When substitutional Ag on the Au site (8-fold site) in tetragonal Ba₃LaAu₄ (P4/mmm) (sublattice concentration 1/16) is calculated with DFT (PBEsol), the density of states within about 0.4 eV of the Fermi level is 0.735 states/eV per atom.
We ran hybrid DFT (HSE06) on a (101̄0)-cut slab of Co₂Ni₂Cu (film thickness ~8 Å, plane indexed on the ordered lattice, Pt replacing the outermost Ni atoms) and found that its theoretical band gap is 0.0 eV.